Formula & Space group & System & Theory & Remark & Total magnetic moment per atom [μB/atom] \\
\hline
AlO$_3$Ti & Pnma, #62 & - & BEEF-vdW & - & 0.20 \\
Ag$_2$MnSb$_2$Te$_6$ & C2/m, #12 & - & MS0 & - & 0.35 \\
PuF$_3$ (plutonium trifluoride) & P6$_3$/mmc, #194 & under uniaxial strain of +0.8% in the [11-20] direction & DFT (PBEsol) & - & 1.25 \\
Co$_2$Ni$_4$PdPt & Pmmm, #47 & under uniaxial strain of +1% in the [100] direction & r2SCAN meta-GGA & doubtful: the cells may be in different spin or electronic states, so their differences needn't come from the stated change & 0.97 \\
Fe$_4$Ni$_2$PdPt & Cmmm, #65 & - & DFT-LDA & - & 1.55 \\
SmOBr & R-3m & - & HSE06 hybrid DFT & - & 1.67 \\
Cu$_4$Ti$_3$ & I4/mmm, #139 & +2.4% (001) biaxial strain, out-of-plane dimension fixed & DFT-LDA & - & 0.04 \\
Y3Co7Ru2 & R-3m & - & r2SCAN+rVV10 & - & 1.07 \\
Co$_4$Ga & I4/m, #87 & -3.6% (001) biaxial strain & HSE06 hybrid DFT & - & 1.33 \\
Ga$_6$Gd$_3$LuMn$_2$ & C2/m, #12 & - & PBE+U & - & 0.00 \\
C$_{14}$H$_{24}$CoN$_2$O$_{15}$P$_4$ & C2/c, #15 & - & SCAN0 & doubtful: the run may have ended in a false, metastable or unconverged electronic or spin state & 0.02 \\
LaLuRu2O6 & R3 & - & HSE03 & - & 0.20 \\
CoF$_4$Pb & C2/m, #12 & - & LAK & - & 0.50 \\
CoOsZr$_2$ & R-3m, #166 & -1.5% (110) biaxial strain & r2SCAN meta-GGA & not the ground state & 0.00 \\
FeIrTiZn & F-43m, #216 & ferromagnetic alignment & r2SCAN meta-GGA & - & 0.43 \\
F$_6$MgMnRb$_2$ & P4/mmm, #123 & +1.5% (001) biaxial strain & DFT (PBEsol) & not the ground state & 0.50 \\
Zr3NbMn4 & Pmmm & - & r2SCAN meta-GGA & - & 0.24 \\
Co$_5$Ir & P4/mmm, #123 & -0.5% (001) biaxial strain & PBEsol+SOC & - & 1.27 \\
Co$_8$GaNiTi$_2$ & P3m1, #156 & - & DFT (PBEsol) & - & 0.57 \\
Fe2Co4Si3Ge & Pmm2 & - & vdW-DF-cx & - & 0.44 \\
MgMnO$_8$W$_2$ & P2, #3 & spiral order, spins rotating in 120° steps & HSE06 hybrid DFT & - & 0.00 \\
Ni$_4$Pd$_5$ & C2/m, #12 & - & DFT (PBEsol) & doubtful & 0.50 \\
CoF$_6$Ga & R-3, #148 & at a pressure of 5 GPa & r2SCAN meta-GGA & - & 0.50 \\
Ag$_2$GeMnO$_5$ & P4/nmm, #129 & - & PBE+U & - & 0.33 \\
UCoAl4 & P-62m & +1% uniaxial strain along [0001] & r2SCAN meta-GGA & doubtful & 0.37 \\
AlFe$_7$ & I4/mmm, #139 & +1.2% (001) biaxial strain & HSE06 hybrid DFT & - & 2.33 \\
Fe$_7$Ni$_2$ & P-3m1, #164 & +1.2% (0001) biaxial strain & rVV10 & - & 2.16 \\
Se$_8$TaTi$_2$V & P-1, #2 & - & r2SCAN meta-GGA & - & 0.17 \\
WCo5Pd2 & Fmmm & - & r2SCAN meta-GGA & - & 0.88 \\
IrCo5Ag2 & Amm2 & +1% uniaxial strain along [001] & optPBE-vdW & - & 1.19 \\
AgBr$_6$K$_2$Mn & C2/m, #12 & (001)-layered antiferromagnetic order & r2SCAN meta-GGA & - & 0.00 \\
GdPtSi & I41md & - & LDA+U+SOC & - & 2.39 \\